DFT results

With RPBE, we obtain for the Co vacancy on Si-terminated fluorite CoSi2(111) (ideal surface with the energetically preferred termination) (remark: the same calculation in r2SCAN missed its lab check on pure metals' adatoms; the saddle point is unconfirmed; this ideal face wouldn't be stable in equilibrium) a migration barrier of 1.20 eV. Calculations on vacancy-assisted gold migration in cubic TaC (Fm3̄m) (substitutional on the C site, paired with V_C) with PBEsol on r2SCAN geometries (remark: not checked against measurements; activation energies built on it missed their lab check) yield a migration barrier (in all three dimensions) of 3.52 eV and a top of the highest hop in which the guest moves (above the lowest guest-vacancy pair) of 3.38 eV. Calculations on Cu migration by the interstitial mechanism in TiAlN2 (I41/amd) (an ordered alloy) with r²SCAN (remark: not checked against measurements) yield a migration barrier (in all three dimensions) of 1.01 eV and a solution energy at the highest saddle (against bulk Cu) of 8.90 eV. With r²SCAN, we obtain for Si_Ca–V_Ca defect complex in orthorhombic CaSi (Cmcm) (remark: this method missed its lab check on diffusion in compounds; a lower path may exist; uses lower magnetic states in which it wasn't relaxed) a migration barrier (along a) of 0.90 eV, an activation energy of diffusion, formation plus migration (along a, stoichiometric crystal at 300 °C) of 4.48 eV, a migration barrier (along b) of 0.90 eV, an activation energy of diffusion, formation plus migration (along b, stoichiometric crystal at 300 °C) of 4.48 eV, a migration barrier (along c) of 0.76 eV and an activation energy of diffusion, formation plus migration (along c, stoichiometric crystal at 300 °C) of 4.34 eV. With PBEsol on r2SCAN geometries, we obtain for vacancy-assisted aluminum migration in orthorhombic MoN (Pnma) (replacing molybdenum, paired with a molybdenum vacancy, with b < c < a) (remark: not checked against measurements; the perfect host can distort, which makes this less sure; a structure wasn't relaxed in its final electronic state; activation energies built on it missed their lab check) a migration barrier (along [010]) of 3.14 eV, a upper bound on the migration barrier (within the (100) plane) of 3.55 eV, a upper bound on the migration barrier (in all three dimensions) of 3.74 eV and a top of the highest hop in which the guest moves (above the lowest guest-vacancy pair) of 1.70 eV. Calculations on diffusion of interstitial copper in hexagonal Ti₂AlC (P6₃/mmc) with PBEsol on r2SCAN geometries (remark: not checked against measurements) yield a migration barrier (within the (001) plane) of 0.63 eV, a upper bound on the migration barrier (in all three dimensions) of 6.60 eV and a solution energy at the highest saddle (against bulk Cu) of 0.94 eV. With HSE, we obtain for Sb migration by the vacancy mechanism in 4H-SiC (P63mc) (path: the lowest for long-range travel within one plane, on Si's site, paired with a vacancy of Si, charge +1) (remark: not checked against measurements) a migration barrier of 6.51 eV. Calculations on diffusion of the Zn_Ni-v_Ni complex in MnP-type NiSi (path: the lowest for long-range travel along one line) with RPBE (remark: not checked against measurements) yield a migration barrier of 2.16 eV. With HSE, we obtain for H migration by the interstitial mechanism in BN (F-43m) (path: the lowest for long-range travel, charge -1) (remark: not checked against measurements) a migration barrier of 1.42 eV, a migration volume (positive if pressure raises the barrier) of 2.0 Å³, a slope of the migration barrier with tensile biaxial strain in the (001) plane (minimum over orientations) of -115 meV/%, a slope of the migration barrier with tensile biaxial strain in the (001) plane (maximum over orientations) of -4 meV/%, a slope of the migration barrier with tensile strain under uniaxial stress along [110] (minimum over orientations) of -209 meV/% and a slope of the migration barrier with tensile strain under uniaxial stress along [110] (maximum over orientations) of 93 meV/%. With HSE, we obtain for Zr migration by the interstitial mechanism in diamond-cubic Ge (Fd-3m) (path: the lowest for long-range travel, charge +2) a migration barrier of 1.65 eV. Calculations on the Al vacancy on Al/Sc-terminated C15 Al2Sc(110) (ideal surface with the energetically preferred termination) with RPBE (remark: the same calculation in r2SCAN missed its lab check on pure metals' adatoms; its lowest form is Al vacancy plus Al on Sc's site plus Sc on Al's site; uses lower magnetic states in which it wasn't relaxed; this ideal face wouldn't be stable in equilibrium) yield a migration barrier (along [-110]) of 0.69 eV, an activation energy of diffusion, formation plus migration (along [-110], stoichiometric crystal at 300 °C) of 1.55 eV, a saddle-point energy relative to the unreconstructed defect (along [-110]) of 0.69 eV, a migration barrier (across [-110]) of 1.95 eV, an activation energy of diffusion, formation plus migration (across [-110], stoichiometric crystal at 300 °C) of 2.81 eV and a saddle-point energy relative to the unreconstructed defect (across [-110]) of 1.95 eV. Calculations on diffusion of the F_O-v_O complex in rutile GeO₂ (path: the lowest for long-range travel, charge +1) with r²SCAN (remark: a loosely converged saddle; not checked against measurements) yield a migration barrier of 3.46 eV.